Relaxed structures from a DFT study of an Al vacancy near the interface of pseudomorphic Al0.25Ga0.75N on GaN(0001)

They can include metastable forms and reference structures, such as a clean host or a free molecule. Learned potentials proposed many of the starting structures, and made any amorphous part.

A periodic cell (Al39Ga280N320, charge +2, net moment 1 μB), relaxed in HSE06:
639
Lattice="12.7344 11.0283 0 -12.7344 11.0283 0 0 0 25.7721" pbc="T T T"
N 4.816 4.569 0.621
N 6.37 7.338 0.642
N -9.54 12.869 0.643
N 0.007 1.835 0.701
N -4.771 4.59 0.708
N -1.581 4.588 0.704
N 1.608 4.585 0.683
N -3.177 7.349 0.709
N 0.008 7.343 0.659
N 3.198 7.337 0.684
N -6.361 7.351 0.666
N -11.133 10.11 0.704
N -7.951 10.112 0.707
N -4.764 10.102 0.716
N -1.584 10.1 0.714
N 1.603 10.098 0.707
N 4.781 10.099 0.702
N 7.964 10.097 0.702
N 11.144 10.101 0.705
N -6.347 12.876 0.657
N -3.164 12.856 0.678
N 0.014 12.864 0.715
N 3.193 12.862 0.664
N 6.373 12.863 0.706
N 9.556 12.859 0.66
N -4.773 15.601 0.657
N -1.578 15.618 0.716
N 1.599 15.622 0.71
N 4.784 15.621 0.709
N -3.18 18.371 0.706
N 0.007 18.379 0.665
N 3.191 18.386 0.708
Ga -3.178 3.664 1.333
Ga 0.009 3.67 1.34
Ga 3.198 3.665 1.312
Ga -4.775 6.43 1.338
Ga -1.581 6.428 1.335
Ga 1.595 6.428 1.325
Ga 4.791 6.422 1.312
Ga -6.361 9.178 1.343
Ga 0.011 9.175 1.339
Ga 3.193 9.179 1.342
Ga 6.372 9.177 1.33
Ga 9.554 9.185 1.348
Ga -11.132 11.949 1.331
Ga -4.754 11.942 1.336
Ga -1.574 11.938 1.35
Ga 1.611 11.942 1.339
Ga 4.779 11.944 1.335
Ga 7.968 11.943 1.333
Ga 11.141 11.945 1.333
Ga -7.955 11.953 1.321
Ga -6.35 14.694 1.337
Ga -3.167 14.69 1.336
Ga 3.193 14.695 1.338
Ga 6.373 14.699 1.349
Ga -4.777 17.454 1.32
Ga -1.576 17.463 1.343
Ga 1.596 17.464 1.339
Ga 4.786 17.461 1.338
Ga 0.006 20.213 1.336
Ga -9.546 9.191 1.35
Ga -3.171 9.18 1.358
Ga 0.017 14.699 1.359
N -3.178 3.669 3.288
N 0.01 3.673 3.289
N 3.198 3.675 3.263
N -4.773 6.431 3.292
N -1.584 6.43 3.289
N 1.597 6.428 3.277
N 4.784 6.419 3.263
N -9.545 9.191 3.297
N -6.362 9.187 3.293
N -3.178 9.187 3.303
N 0.007 9.182 3.291
N 3.19 9.18 3.29
N 6.372 9.177 3.282
N 9.555 9.184 3.295
N -11.131 11.949 3.283
N -4.771 11.948 3.284
N -1.586 11.944 3.298
N 1.601 11.942 3.292
N 4.779 11.941 3.289
N 7.965 11.941 3.287
N 11.147 11.944 3.287
N -7.95 11.951 3.272
N -6.36 14.7 3.276
N -3.181 14.7 3.284
N 0.006 14.7 3.304
N 3.189 14.698 3.292
N 6.372 14.7 3.298
N -4.773 17.451 3.272
N -1.585 17.46 3.292
N 1.595 17.461 3.292
N 4.781 17.461 3.292
N 0.006 20.215 3.289
Ga 0.005 1.834 3.926
Ga -4.77 4.591 3.93
Ga -1.587 4.59 3.927
Ga 1.601 4.591 3.921
Ga 4.782 4.59 3.926
Ga -6.363 7.348 3.937
Ga -3.179 7.346 3.933
Ga 0.006 7.346 3.931
Ga 3.19 7.342 3.921
Ga 6.371 7.343 3.924
Ga -11.139 10.11 3.93
Ga -7.953 10.111 3.929
Ga -4.771 10.106 3.933
Ga -1.583 10.104 3.937
Ga 1.599 10.103 3.93
Ga 4.781 10.103 3.927
Ga 7.961 10.104 3.928
Ga 11.147 10.106 3.93
Ga -9.542 12.866 3.924
Ga -6.361 12.863 3.93
Ga -3.177 12.863 3.935
Ga 0.009 12.861 3.937
Ga 3.191 12.862 3.935
Ga 6.372 12.861 3.929
Ga 9.555 12.862 3.932
Ga -4.769 15.619 3.93
Ga -1.586 15.621 3.934
Ga 1.6 15.623 3.935
Ga 4.78 15.621 3.932
Ga -3.181 18.374 3.928
Ga 0.006 18.38 3.937
Ga 3.189 18.379 3.933
N 0.003 1.835 5.881
N -4.773 4.593 5.885
N -1.588 4.592 5.882
N 1.598 4.591 5.875
N 4.78 4.591 5.877
N 0.004 7.348 5.884
N 3.189 7.346 5.876
N 6.369 7.346 5.877
N -6.365 7.352 5.889
N -3.181 7.35 5.887
N -11.141 10.109 5.884
N -7.956 10.112 5.883
N -4.773 10.11 5.886
N -1.588 10.107 5.889
N 1.595 10.105 5.884
N 4.779 10.105 5.881
N 7.96 10.105 5.882
N 11.144 10.106 5.884
N -9.546 12.866 5.877
N -6.364 12.866 5.881
N -3.182 12.865 5.886
N 0.003 12.864 5.89
N 3.186 12.864 5.888
N 6.37 12.863 5.884
N 9.553 12.863 5.885
N -4.774 15.62 5.881
N -1.591 15.621 5.886
N 1.594 15.623 5.889
N 4.777 15.623 5.886
N -3.184 18.376 5.882
N 0.001 18.379 5.889
N 3.186 18.381 5.887
Ga -3.181 3.674 6.522
Ga 0.003 3.674 6.52
Ga 3.187 3.674 6.521
Ga -4.774 6.431 6.525
Ga -1.59 6.43 6.522
Ga 1.596 6.429 6.519
Ga 4.778 6.429 6.521
Ga -9.549 9.191 6.525
Ga -6.366 9.191 6.525
Ga -3.182 9.188 6.526
Ga 0.003 9.187 6.524
Ga 3.187 9.185 6.52
Ga 6.369 9.186 6.52
Ga 9.552 9.187 6.523
Ga -11.14 11.947 6.521
Ga -7.957 11.947 6.524
Ga -4.773 11.946 6.527
Ga -1.589 11.945 6.527
Ga 1.595 11.944 6.525
Ga 4.778 11.944 6.522
Ga 7.96 11.944 6.522
Ga 11.145 11.945 6.522
Ga -6.365 14.702 6.526
Ga -3.182 14.703 6.527
Ga 0.002 14.703 6.527
Ga 3.186 14.703 6.525
Ga 6.369 14.702 6.523
Ga -4.774 17.458 6.524
Ga -1.591 17.46 6.525
Ga 1.594 17.461 6.527
Ga 4.777 17.46 6.526
Ga 0.002 20.218 6.525
N -3.185 3.675 8.477
N 0 3.676 8.478
N 3.184 3.676 8.477
N -4.777 6.434 8.48
N -1.593 6.433 8.477
N 1.592 6.432 8.475
N 4.775 6.431 8.476
N -9.551 9.192 8.483
N -6.369 9.193 8.481
N -3.186 9.192 8.483
N -0.001 9.19 8.479
N 3.183 9.188 8.478
N 6.367 9.187 8.476
N 9.55 9.188 8.481
N -11.142 11.948 8.477
N -7.959 11.949 8.479
N -4.777 11.949 8.482
N -1.594 11.949 8.482
N 1.59 11.947 8.48
N 4.775 11.945 8.478
N 7.958 11.945 8.478
N 11.143 11.946 8.478
N -6.368 14.704 8.483
N -3.186 14.705 8.482
N -0.002 14.705 8.485
N 3.182 14.705 8.48
N 6.366 14.704 8.481
N -4.777 17.46 8.479
N -1.594 17.461 8.481
N 1.591 17.463 8.482
N 4.774 17.463 8.481
N 0 20.219 8.481
Ga -0.001 1.836 9.115
Ga -4.776 4.596 9.115
Ga -1.594 4.595 9.113
Ga 1.592 4.595 9.114
Ga 4.773 4.596 9.118
Ga 3.183 7.35 9.114
Ga -6.369 7.354 9.115
Ga -3.185 7.351 9.116
Ga -0.001 7.351 9.111
Ga 6.366 7.351 9.115
Ga -11.145 10.111 9.118
Ga -7.959 10.112 9.12
Ga -4.779 10.112 9.12
Ga -1.592 10.111 9.117
Ga 1.59 10.109 9.114
Ga 4.776 10.108 9.114
Ga 7.957 10.108 9.116
Ga 11.142 10.109 9.117
Ga -9.552 12.867 9.116
Ga -6.369 12.866 9.121
Ga -3.185 12.867 9.119
Ga -0.001 12.866 9.118
Ga 3.183 12.866 9.113
Ga 6.366 12.864 9.114
Ga 9.55 12.865 9.112
Ga -4.776 15.624 9.121
Ga -1.595 15.625 9.121
Ga 1.592 15.625 9.119
Ga 4.773 15.625 9.117
Ga -3.185 18.378 9.119
Ga -0.002 18.381 9.117
Ga 3.182 18.381 9.119
N -0.003 1.835 11.074
N -4.778 4.599 11.073
N -1.599 4.598 11.072
N 1.59 4.597 11.073
N 4.769 4.598 11.079
N -6.372 7.357 11.072
N -3.189 7.353 11.074
N -0.005 7.354 11.066
N 3.18 7.35 11.073
N 6.364 7.352 11.072
N -11.149 10.113 11.078
N -7.961 10.116 11.08
N -4.783 10.116 11.08
N -1.595 10.115 11.076
N 1.585 10.113 11.072
N 4.775 10.111 11.073
N 7.953 10.11 11.075
N 11.14 10.11 11.076
N -9.554 12.868 11.072
N -6.372 12.867 11.081
N -3.19 12.87 11.076
N -0.006 12.867 11.078
N 3.18 12.868 11.069
N 6.364 12.865 11.073
N 9.547 12.866 11.068
N -4.778 15.626 11.081
N -1.601 15.626 11.081
N 1.589 15.627 11.078
N 4.769 15.628 11.075
N -3.189 18.377 11.079
N -0.006 18.382 11.074
N 3.179 18.382 11.078
Ga -3.189 3.675 11.707
Ga -0.006 3.677 11.696
Ga 3.177 3.675 11.712
Ga -4.783 6.437 11.71
Ga -1.596 6.436 11.707
Ga 1.584 6.436 11.707
Ga 4.773 6.437 11.711
Ga -9.554 9.194 11.704
Ga -6.372 9.192 11.716
Ga -3.189 9.194 11.701
Ga -0.005 9.191 11.707
Ga 3.179 9.193 11.696
Ga 6.363 9.188 11.712
Ga 9.546 9.19 11.703
Ga 4.77 11.95 11.708
Ga 7.957 11.949 11.709
Ga 11.136 11.949 11.71
Ga -11.145 11.95 11.714
Ga -7.965 11.952 11.718
Ga -4.779 11.952 11.719
Ga -1.599 11.952 11.715
Ga 1.59 11.951 11.709
Ga -6.372 14.707 11.706
Ga -3.189 14.705 11.72
Ga -0.005 14.708 11.703
Ga 3.18 14.705 11.711
Ga 6.363 14.706 11.697
Ga -4.782 17.463 11.717
Ga -1.595 17.464 11.717
Ga 1.586 17.465 11.714
Ga 4.773 17.466 11.712
Ga -0.004 20.218 11.714
N -0.01 3.678 13.648
N 3.176 9.195 13.647
N 6.36 14.707 13.648
N -3.193 3.642 13.671
N 3.174 3.644 13.678
N -4.814 6.455 13.674
N -1.573 6.455 13.67
N 1.552 6.454 13.671
N 4.798 6.455 13.678
N -9.555 9.198 13.658
N -6.374 9.164 13.683
N -3.194 9.198 13.654
N -0.009 9.161 13.67
N 6.361 9.154 13.678
N 9.543 9.188 13.656
N -11.117 11.969 13.68
N -7.994 11.973 13.686
N -4.755 11.974 13.688
N -1.632 11.972 13.681
N 1.614 11.97 13.672
N 4.739 11.967 13.672
N 7.982 11.964 13.673
N 11.105 11.964 13.674
N -6.377 14.71 13.662
N -3.195 14.675 13.689
N -0.009 14.711 13.656
N 3.176 14.674 13.674
N -4.814 17.478 13.686
N -1.571 17.481 13.685
N 1.556 17.484 13.678
N 4.799 17.485 13.676
N -0.006 20.187 13.679
Ga -0.009 1.841 14.285
Ga -4.785 4.598 14.284
Ga -1.602 4.598 14.281
Ga 1.577 4.598 14.281
Ga 4.763 4.601 14.284
Al -6.375 7.358 14.275
Ga -3.194 7.359 14.285
Al -0.012 7.358 14.266
Ga 3.172 7.36 14.281
Al 6.36 7.354 14.281
Ga -11.148 10.112 14.291
Ga -7.967 10.117 14.297
Ga -4.782 10.116 14.295
Ga -1.601 10.113 14.286
Ga 1.584 10.114 14.281
Ga 4.767 10.112 14.284
Ga 7.954 10.11 14.289
Ga 11.133 10.109 14.29
Al -9.557 12.87 14.282
Ga -6.375 12.876 14.3
Al -3.192 12.872 14.287
Ga -0.006 12.873 14.287
Al 3.178 12.871 14.271
Ga 6.361 12.871 14.284
Al 9.543 12.868 14.271
Ga -4.788 15.625 14.3
Ga -1.599 15.625 14.297
Ga 1.584 15.627 14.289
Ga 4.77 15.627 14.286
Ga -3.193 18.382 14.297
Al -0.007 18.384 14.278
Ga 3.178 18.388 14.291
N -0.01 1.874 16.247
N -4.816 4.584 16.244
N -1.577 4.583 16.24
N 1.543 4.583 16.244
N 4.782 4.589 16.249
N 6.359 7.347 16.188
N -6.376 7.364 16.175
N -3.197 7.398 16.246
N -0.017 7.36 16.163
N 3.168 7.395 16.243
N -1.633 10.1 16.247
N 1.611 10.1 16.24
N 4.738 10.094 16.245
N -9.554 12.874 16.189
N -3.196 12.875 16.195
N -0.008 12.909 16.248
N 3.177 12.872 16.169
N 6.361 12.904 16.244
N 9.542 12.867 16.17
N 4.798 15.613 16.246
N -0.01 18.383 16.178
N -11.119 10.098 16.254
N -7.994 10.112 16.265
N -4.756 10.111 16.263
N 7.981 10.089 16.251
N 11.101 10.088 16.252
N -6.377 12.922 16.276
N -4.828 15.603 16.276
N -1.579 15.607 16.265
N 1.552 15.613 16.251
N -3.201 18.408 16.265
N 3.177 18.427 16.253
Ga -3.197 3.67 16.842
Al -0.021 3.679 16.834
Ga 3.162 3.682 16.839
Ga -4.793 6.442 16.844
Ga -1.601 6.442 16.838
Ga 1.564 6.447 16.831
Ga 4.759 6.446 16.839
Al -3.193 9.199 16.843
Ga -0.01 9.189 16.838
Al 3.171 9.201 16.833
Ga 6.357 9.185 16.846
Al 9.54 9.187 16.849
Ga -11.146 11.957 16.848
Ga -1.601 11.956 16.846
Ga 1.593 11.958 16.841
Ga 4.762 11.956 16.842
Ga 7.957 11.952 16.844
Ga 11.124 11.95 16.844
Al -0.007 14.71 16.846
Ga 3.177 14.701 16.844
Al 6.358 14.708 16.84
Ga 1.58 17.472 16.849
Ga 4.775 17.471 16.847
Ga -0.007 20.214 16.849
Al -9.556 9.201 16.851
Ga -6.375 9.189 16.852
Ga -7.967 11.966 16.865
Ga -4.781 11.965 16.863
Al -6.406 14.726 16.852
Ga -3.2 14.702 16.864
Ga -4.795 17.458 16.865
Ga -1.592 17.47 16.853
N -0.027 3.676 18.728
N -9.544 9.214 18.75
N -3.197 9.207 18.741
N 3.169 9.205 18.727
N 9.537 9.17 18.748
N -0.013 14.713 18.744
N 6.358 14.705 18.735
N -3.2 3.635 18.802
N 3.149 3.659 18.81
N -4.821 6.458 18.805
N -1.579 6.457 18.799
N 1.532 6.464 18.791
N 4.772 6.468 18.81
N 6.357 9.138 18.811
N -6.374 9.169 18.817
N -0.011 9.162 18.799
N -11.108 11.979 18.813
N -1.628 11.974 18.807
N 1.619 11.975 18.802
N 4.738 11.966 18.802
N 7.983 11.957 18.806
N 11.101 11.959 18.806
N 3.177 14.673 18.805
N -6.453 14.755 18.783
N -1.569 17.482 18.818
N 1.557 17.492 18.811
N 4.802 17.489 18.808
N -0.002 20.186 18.811
N -7.967 12.008 18.86
N -4.767 12.002 18.853
N -3.222 14.675 18.854
N -4.829 17.438 18.86
Ga -0.014 1.848 19.4
Ga -4.794 4.594 19.404
Ga -1.61 4.595 19.401
Ga 1.536 4.61 19.388
Al 6.343 7.343 19.403
Al -6.375 7.36 19.408
Ga -3.199 7.366 19.403
Al -0.026 7.362 19.395
Ga 3.14 7.385 19.388
Ga -11.14 10.116 19.408
Ga -7.96 10.129 19.417
Ga -4.779 10.116 19.408
Ga -1.603 10.11 19.404
Ga 1.586 10.117 19.401
Ga 4.759 10.108 19.399
Ga 7.954 10.099 19.406
Ga 11.126 10.099 19.407
Al -9.559 12.89 19.403
Al -3.173 12.864 19.417
Ga 0.003 12.88 19.406
Al 3.182 12.871 19.403
Ga 6.362 12.875 19.404
Al 9.54 12.862 19.404
Ga -6.362 12.954 19.42
Ga -4.847 15.575 19.42
Ga -1.592 15.626 19.409
Ga 1.584 15.629 19.406
Ga 4.777 15.625 19.405
Ga -3.198 18.371 19.417
Al -0.004 18.386 19.41
Ga 3.183 18.401 19.408
Ga 4.687 4.644 19.464
N 1.517 4.596 21.346
N 6.318 7.278 21.294
N -6.373 7.375 21.3
N -0.027 7.359 21.285
N 3.141 7.403 21.346
N -3.131 12.841 21.307
N -9.518 12.942 21.295
N 3.191 12.869 21.294
N 9.543 12.854 21.295
N -0.01 18.383 21.302
N -0.005 1.874 21.36
N -4.816 4.58 21.364
N -1.577 4.575 21.36
N -3.198 7.396 21.362
N -11.101 10.118 21.368
N -4.747 10.116 21.372
N -1.622 10.086 21.365
N 1.618 10.096 21.362
N 4.738 10.079 21.359
N 7.973 10.058 21.366
N 11.094 10.066 21.367
N -7.959 10.181 21.384
N 0.016 12.909 21.367
N 6.368 12.899 21.363
N -1.573 15.6 21.373
N 1.562 15.618 21.366
N 4.807 15.614 21.365
N -3.24 18.342 21.383
N 3.191 18.45 21.368
N -6.214 13.192 21.529
N -4.977 15.329 21.528
Ga 3.188 3.774 21.891
Ga 4.692 6.372 21.89
Ga -3.197 3.66 21.966
Al -0.023 3.674 21.963
Ga -4.792 6.439 21.97
Ga -1.602 6.435 21.964
Ga 1.546 6.451 21.952
Al -9.538 9.225 21.972
Ga -6.365 9.195 21.982
Al -3.176 9.185 21.972
Ga 0.001 9.178 21.967
Al 3.174 9.197 21.964
Ga 6.344 9.159 21.965
Al 9.531 9.16 21.97
Ga -4.658 11.929 22.014
Ga -1.543 11.926 21.982
Ga 4.772 11.948 21.966
Ga 7.96 11.936 21.966
Ga 11.125 11.938 21.965
Ga -11.135 11.98 21.966
Ga -7.984 12.032 22.014
Ga 1.615 11.954 21.97
Ga -3.101 14.618 22.015
Al 0.019 14.706 21.974
Ga 3.189 14.699 21.969
Al 6.364 14.703 21.969
Ga -4.858 17.439 22.014
Ga -1.586 17.462 21.982
Ga 1.592 17.481 21.97
Ga 4.782 17.474 21.971
Ga 0.003 20.217 21.97
N -5.949 14.465 22.132
N -6.193 14.605 23.52
N -3.182 3.628 23.922
N 3.211 3.642 23.855
N 0.005 3.67 23.854
N -4.807 6.45 23.925
N -1.555 6.445 23.92
N 1.557 6.448 23.908
N 4.818 6.421 23.854
N 0.01 9.142 23.922
N 6.367 9.127 23.915
N -9.539 9.202 23.861
N -6.358 9.153 23.932
N -3.17 9.18 23.863
N 3.191 9.178 23.855
N 9.551 9.174 23.86
N -4.689 11.94 23.94
N -11.094 11.977 23.916
N -7.973 11.98 23.932
N -1.596 11.953 23.932
N 1.641 11.959 23.925
N 4.749 11.956 23.921
N 7.995 11.952 23.921
N 11.112 11.959 23.919
N -3.13 14.638 23.94
N 0.021 14.7 23.864
N 3.193 14.661 23.924
N 6.371 14.699 23.862
N -4.808 17.457 23.932
N -1.549 17.476 23.931
N 1.567 17.485 23.925
N 4.814 17.483 23.926
N 0.009 20.182 23.924
Ga 0 1.839 24.525
Ga -4.777 4.587 24.529
Ga -1.589 4.586 24.526
Ga 1.581 4.595 24.508
Ga 4.748 4.608 24.454
Al -6.363 7.345 24.543
Ga -3.178 7.344 24.532
Al -0.001 7.346 24.536
Al 6.363 7.34 24.525
Ga 3.176 7.352 24.509
Ga -11.132 10.112 24.528
Ga -7.956 10.095 24.538
Ga -4.749 10.07 24.549
Ga -1.58 10.091 24.539
Ga 1.604 10.1 24.53
Ga 4.775 10.101 24.526
Ga 7.963 10.096 24.526
Ga 11.141 10.102 24.527
Ga -6.321 12.801 24.497
Al -9.546 12.874 24.526
Ga 0.027 12.866 24.54
Al 3.196 12.862 24.539
Ga 6.373 12.866 24.528
Al 9.552 12.858 24.535
Ga -4.694 15.617 24.497
Ga -1.54 15.623 24.549
Ga 1.608 15.623 24.533
Ga 4.788 15.619 24.53
Ga -3.166 18.385 24.537
Al 0.013 18.384 24.541
Ga 3.192 18.389 24.53
Al -3.136 12.841 24.571
